Formula, Space group, Theory, Result
Y10Ga3Te3, P-62m, r2SCAN, number of 4d electrons per yttrium atom in filled states 2.1; centre of gravity of the occupied Y 4d states with respect to the Fermi energy -1.84 eV; number of 4s electrons per gallium atom in filled states 1.2; centre of gravity of the occupied Ga 4s states with respect to the Fermi energy -6.10 eV; number of 4p electrons per gallium atom in filled states 2.6; centre of gravity of the occupied Ga 4p states with respect to the Fermi energy -1.43 eV
ScHf2Te4, C2/m, r²SCAN+rVV10, number of 3d electrons per scandium atom in filled states 1.9; centre of gravity of the occupied Sc 3d states with respect to the Fermi energy -2.76 eV; number of 5d electrons per hafnium atom in filled states 3.1; centre of gravity of the occupied Hf 5d states with respect to the Fermi energy -2.75 eV; number of 5s electrons per tellurium atom in filled states 1.7; centre of gravity of the occupied Te 5s states with respect to the Fermi energy -12.09 eV
Au₂InLa₈, "C2/m, No. 12", r2SCAN, number of 5s electrons per indium atom in filled states 1.2; centre of gravity of the occupied In 5s states with respect to the Fermi energy -5.23 eV; number of 5p electrons per indium atom in filled states 2.2; centre of gravity of the occupied In 5p states with respect to the Fermi energy -1.28 eV
Ag₃Bi₄La₃, "I4̄3d, No. 220", r²SCAN+rVV10, number of 5d electrons per lanthanum atom in filled states 2.1; occupied La 5d band center relative to the valence band maximum -2.10 eV; number of 4f electrons per lanthanum atom in filled states 0.2; occupied La 4f band center relative to the valence band maximum -1.36 eV; number of 4d electrons per silver atom in filled states 9.7; occupied Ag 4d band center relative to the valence band maximum -5.20 eV
Br₂ILa₂, "C2/m, No. 12", r²SCAN+rVV10, number of 5d electrons per lanthanum atom in filled states 2.1; centre of gravity of the occupied La 5d states with respect to the Fermi energy -2.73 eV; number of 4f electrons per lanthanum atom in filled states 0.2; centre of gravity of the occupied La 4f states with respect to the Fermi energy -2.32 eV; number of 5p electrons per iodine atom in filled states 5.3; centre of gravity of the occupied I 5p states with respect to the Fermi energy -4.30 eV
B₃Ba₃O₉Pb, "R3̄, No. 148", r2SCAN, number of 2p electrons per boron atom in filled states 1.1; occupied B 2p band center relative to the valence band maximum -4.28 eV; number of 2p electrons per oxygen atom in filled states 5.1; occupied O 2p band center relative to the valence band maximum -2.73 eV
Cu₆In₆La, "Immm, No. 71", r2SCAN, number of 5d electrons per lanthanum atom in filled states 2.7; centre of gravity of the occupied La 5d states with respect to the Fermi energy -2.44 eV; number of 4f electrons per lanthanum atom in filled states 0.1; centre of gravity of the occupied La 4f states with respect to the Fermi energy -1.85 eV; number of 3d electrons per copper atom in filled states 9.7; centre of gravity of the occupied Cu 3d states with respect to the Fermi energy -3.18 eV
GaNbTi, "P6₃/mmc, No. 194", r2SCAN, number of 3d electrons per titanium atom in filled states 2.9; centre of gravity of the occupied Ti 3d states with respect to the Fermi energy -1.60 eV; number of 4d electrons per niobium atom in filled states 4.3; centre of gravity of the occupied Nb 4d states with respect to the Fermi energy -1.89 eV; number of 4s electrons per gallium atom in filled states 1.1; centre of gravity of the occupied Ga 4s states with respect to the Fermi energy -7.00 eV
LaMg4Ag, P-62m, r2SCAN, number of 5d electrons per lanthanum atom in filled states 3.1; centre of gravity of the occupied La 5d states with respect to the Fermi energy -1.17 eV; number of 4f electrons per lanthanum atom in filled states 0.1; centre of gravity of the occupied La 4f states with respect to the Fermi energy -1.02 eV; number of 4d electrons per silver atom in filled states 9.8; centre of gravity of the occupied Ag 4d states with respect to the Fermi energy -5.23 eV
Mn3Al9Si, P63/mmc, r2SCAN, number of 3d electrons per manganese atom in filled states 6.1; centre of gravity of the occupied Mn 3d states with respect to the Fermi energy -2.15 eV; number of 3p electrons per aluminum atom in filled states 2.2; centre of gravity of the occupied Al 3p states with respect to the Fermi energy -4.34 eV; number of 3p electrons per silicon atom in filled states 2.9; centre of gravity of the occupied Si 3p states with respect to the Fermi energy -4.93 eV
CTe₂Y₄, "C2/m, No. 12", r²SCAN+rVV10, number of 4d electrons per yttrium atom in filled states 2.1; number of 2p electrons per carbon atom in filled states 3.3; centre of gravity of the occupied C 2p states with respect to the Fermi energy -2.14 eV; number of 5s electrons per tellurium atom in filled states 1.6; centre of gravity of the occupied Te 5s states with respect to the Fermi energy -12.30 eV; number of 5p electrons per tellurium atom in filled states 4.5
FeMnSnTi, "F4̄3m, No. 216", r2SCAN, number of 3d electrons per titanium atom in filled states 3.0; centre of gravity of the occupied Ti 3d states with respect to the Fermi energy -1.86 eV; number of 3d electrons per manganese atom in filled states 5.7; centre of gravity of the occupied Mn 3d states with respect to the Fermi energy -3.05 eV; number of 3d electrons per iron atom in filled states 6.8; centre of gravity of the occupied Fe 3d states with respect to the Fermi energy -2.74 eV
C₂Nb₄PSn, "P6̄m2, No. 187", r2SCAN, number of 2p electrons per carbon atom in filled states 3.2; centre of gravity of the occupied C 2p states with respect to the Fermi energy -4.70 eV; number of 3p electrons per phosphorus atom in filled states 3.6; centre of gravity of the occupied P 3p states with respect to the Fermi energy -4.19 eV
K₃Te₈ThY₃, "R3̄m, No. 166", r²SCAN+rVV10, number of 3p electrons per potassium atom in filled states 6.0; occupied K 3p band center relative to the valence band maximum -13.68 eV; number of 4d electrons per yttrium atom in filled states 1.8; number of 6d electrons per thorium atom in filled states 2.4; number of 5f electrons per thorium atom in filled states 0.6; occupied Th 5f band center relative to the valence band maximum -0.89 eV
CeHPt, "Cmcm, No. 63", r2SCAN, number of 1s electrons per hydrogen atom in filled states 1.1; centre of gravity of the occupied H 1s states with respect to the Fermi energy -4.29 eV
FOV, "Pnma, No. 62", r²SCAN+U, number of 3d electrons per vanadium atom in filled states 3.0; occupied V 3d band center relative to the valence band maximum -2.44 eV; number of 2p electrons per oxygen atom in filled states 5.0; occupied O 2p band center relative to the valence band maximum -4.26 eV; number of 2p electrons per fluorine atom in filled states 5.6; occupied F 2p band center relative to the valence band maximum -6.08 eV